HfZrO4 (Pc), Pt on Hf's site, polar orthorhombic phase, Hf and Zr in alternate (001) planes, charge -3, spin 1/2, about C1 symmetry, nucleus: Zr with 7 O at 2.07 to 2.32 Å, 3.9 Å from the atom with the most spin
functional: HSE06 hybrid DFT
remark: hardly checked against measurements for such a metal; this charge is never the stable one; the isotropic part is numerically unsure by about 3 MHz; the isotropic part lacks core polarization
a_iso(⁹¹Zr): -6.30 MHz

monoclinic zirconium dioxide (P2₁/c), interstitial H atom complexed with a La dopant on a Zr site (Hᵢ–La_Zr), charge -1, spin 1/2, about C1 symmetry, nucleus: Zr with 7 O at 2.09 to 2.27 Å, 3.32 Å from the atom with the most spin
functional: r2SCAN on HSE06 geometries
remark: hardly checked against measurements for such a metal; this charge is never the stable one; much of the isotropic part may be the PAW potential's error; the isotropic part is numerically unsure by about 3 MHz; the orbital term is left out, and may be large; the isotropic part lacks core polarization; in a test radical the isotropic part was over 25% off the all-electron value
a_iso(⁹¹Zr): 21.8 MHz

zircon-type ZrSiO₄, vacant Zr site complexed with a F dopant on an O site (Va_Zr–F_O), charge 0, spin 1/2, about C1 symmetry, nucleus: Zr with 8 O at 1.98 to 2.41 Å, 2.41 Å from the atom with the most spin
functional: r2SCAN on HSE06 geometries
remark: this charge is never the stable one; the isotropic part is numerically unsure by about 3 MHz; the isotropic part lacks core polarization; in a test radical the isotropic part was over 25% off the all-electron value
a_iso(⁹¹Zr): 6.66 MHz